Simulation summary

- Na2Mn2Si2O7 (space group C2): r²SCAN largest atomic moment 3.96 μB, magnetisation 0.00 T, lead of parallel spins over the best other order -49 meV per magnetic atom
- WOs3 (space group P63/mmc): r²SCAN volume 14.4 Å³ per atom
- Ce2UO6 (space group Immm): r2SCAN+U volume 13.6 Å³ per atom
- RbAgO2 (space group Cmcm): r²SCAN density 4.42 g/cm³, cohesive energy 3.08 eV/atom
- NaPbBiTe3 (space group Cm): r2SCAN with spin-orbit coupling spin splitting at the valence edge in r2SCAN 34 meV, Rashba coefficient of the valence edge in r2SCAN 1.59 eV Å, share of the valence edge's spins on one axis in r2SCAN 100 %, overall share of the valence edge's spins on one axis in r2SCAN 100 %, spin splitting at the conduction edge in r2SCAN 240 meV
- BaC2 (space group C2/c): r2SCAN+rVV10 shear modulus 11 GPa, Young's modulus 31 GPa
- ScRu2C2 (space group P-3m1): r²SCAN bulk modulus 226 GPa
- SrB2O3F2 (space group P63cm): HSE computed least direct gap 8.90 eV, density 4.05 g/cm³, energy above competing phases 44 meV/atom
- RbFe2SbTe2 (space group Cmcm): GGA-PBE largest atomic moment 2.36 μB, magnetisation 0.00 T, size of the spin polarisation at Fermi level 0.0 %, lead of parallel spins over the best other order -132 meV per magnetic atom
- Ag3Co2F7 (space group P1), start: HSE06: DFT (HSE06) band gap of the HSE06 run from which G0W0 starts 2.54 eV
- Cs2K3Zn5As5 (space group P-6m2): r2SCAN+rVV10 formation energy -0.58 eV per atom
- TiNbAlB6 (space group P-6m2), spin-unpolarized: r²SCAN volume 8.7 Å³ per atom
- Gd3CuO6 (space group P-1): r²SCAN (remark: the magnetic order is undecided) magnetic moment 0.00 μB per atom
- RbV2HSe2 (space group P4/mmm): r2SCAN+rVV10 computed band gap 0.37 eV
- NaMnPt2O6 (space group Cmmm): r²SCAN formation energy -1.12 eV per atom
- CdFeF4 (space group P2/c): r2SCAN+U largest atomic moment 3.45 μB, magnetisation 0.00 T, lead of parallel spins over the best other order -2 meV per magnetic atom